Calculated properties

Co3Pd5 [P4/mmm]
functional: r2SCAN meta-GGA
largest atomic moment: 2.12 μB
magnetisation: 0.80 T
size of the spin polarisation at Fermi level: 70 %
lead of parallel spins over the best other order: 12 meV per magnetic atom

SrPr4Sn15C [P4/mmm], no spin
functional: r2SCAN meta-GGA
energy of formation: -0.32 eV per atom

ScHf4NbSi4 [Pm]
functional: r2SCAN meta-GGA
volume: 17.8 Å³ per atom

CsCl-type RhGa
functional: r2SCAN meta-GGA
density: 10.59 g/cm³
energy above competing phases: -59 meV/atom
cohesive energy: 4.87 eV/atom
states at Fermi level: 0.30 per eV per atom